{"compound": "Ag1 Ni1 Sn2(10-10)", "space_group": "P-3m1", "system": "7.2 Å film", "method": "DFT-PBE", "work function [eV]": 4.08}
{"compound": "alpha-quartz germanium oxide", "lab value": "a = 4.987, c = 5.652 Å (α-quartz type, 299 K), density = 4.25 g/cm³ (hexagonal, 298 K)", "method": "DFT-PBE", "lattice constant a [Å]": 5.080, "lattice constant c [Å]": 5.762, "density [g/cm³]": 4.047, "mean distance to the nearest neighbour [Å]": 1.765, "mean distance from Ge to its 4 nearest neighbours [Å]": 1.768}
{"compound": "C2 Ge3 Si3 Sn2", "space_group": "R3m", "method": "vdW-DF-C09", "density of states within about 0.2 eV of the Fermi level [states/eV per atom]": 0.185}
{"compound": "Ir1 O3 Sr1", "space_group": "Cmcm", "method": "SevenNet-l3i5 (machine-learned potential)", "volume [Å³ per atom]": 12.7}